| crystal | symmetry | case | method | remark | result |
|---|---|---|---|---|---|
| PbZnSeTe | - | 2D sheet, bilayer, parallel stacking, Se over Zn | DFT-LDA | doubtful | ionization potential (IP) 5.63 eV |
| HfIn3 | I4/mmm | - | r2SCAN meta-GGA | - | cell volume per atom 22.0 Å^3/atom |